Simulation summary

| Crystal | Symmetry | System | Method | Remark | Result |
|---|---|---|---|---|---|
| HfZr4Se10 | R-3m | - | DFT-PBE | doubtful | near-Fermi-level density of states (DOS, window half-width ≈ 0.4 eV) 0.332 states/eV per atom |
| GaInAsSb(11-20) | P3m1 | film thickness 4.4 Å | DFT-PBE | - | VBM depth below vacuum 5.20 eV |
| FeSi-type ruthenium monosilicide | - | neutral silicon vacancy defect (VSi), supercell of 32 atoms, under silicon-rich conditions | revTPSS | doubtful: it includes the strain energy of another functional's geometry | defect formation enthalpy ΔH_f 3.55 eV |
| Mo3S4SeTe | Cm | neutral Se-on-S antisite (site 2 of 4), 27-atom cell | r2SCAN+D3(BJ) | - | theoretical widest DOS gap near the Fermi level E_F 0.920 eV; theoretical HOMO-LUMO energy gap ΔE_HL 0.920 eV |
| Ta6SnPb | Pm-3 | neutral Ta-on-Sn antisite, 32-atom cell, from the pure elements | PET-OMat-S (machine-learned potential) | - | defect formation enthalpy ΔH_f 0.16 eV |
| Al5Ga7C3 | P1 | - | PBE+D3 | - | theoretical E_gap 0.00 eV |
| WS2 (tungsten(IV) sulfide) | - | neutral sulfur antisite on the tungsten site (SW) in a sheet, 36-atom simulation cell | DFT-PBEsol | - | EA 4.80 eV |
| TaV(100) | Cmmm | film thickness 8.0 Å | DFT-PBEsol | - | near-Fermi-level density of states (DOS, window half-width ≈ 0.2 eV) 1.137 states/eV per atom |